Calculated properties

- low-density a-InGaZnO4 (ρ = 5.53 g/cm³), O atom (bonded to 1 In, 1 Ga and 1 Zn at 1.82 to 2.15 Å), quenched sample no. 1, free of defects: r2SCAN with semicore states (remark: such values missed their lab check; a learned potential made the glass) ¹⁷O quadrupole coupling constant (C_Q) 5.11 MHz